First-principles data

With DFT-r2SCAN, we obtain for Ni dopant at an Ti lattice site, cation-plane coherent TB on (111), in cubic titanium nitride (TiN) (Fm-3m) a magnetic moment of Ni (on the site nearest the fault plane) of 0.86 μB. With DFT-r2SCAN, we obtain for Ni on Rh's site at the coherent twin boundary on (111) in Rh (Fm-3m) a magnetic moment of Ni (on the site nearest the fault plane) of 0.80 μB and a magnetic moment of Ni (far from the fault) of 0.84 μB. Calculations on interstitial nickel in hexagonal zirconium (Zr) (P63/mmc) with DFT-r2SCAN yield a magnetic moment of Ni of 0.0 μB, a relaxation volume of 13.6 Å³ and a shortest Ni-Zr distance of 2.39 Å. With DFT-r2SCAN, we obtain for Ni migration by the vacancy mechanism in Ti5Si3 (P63/mcm) (on Ti's site, paired with a vacancy of Ti) (remark: a lower electronic state may exist) a magnetic moment of Ni (at the transition state) of 0.04 μB, a relaxation volume (at the transition state) of -5.1 Å³, a shortest Ni-Si distance (at the transition state) of 2.40 Å and a shortest Ni-Ti distance (at the transition state) of 2.54 Å.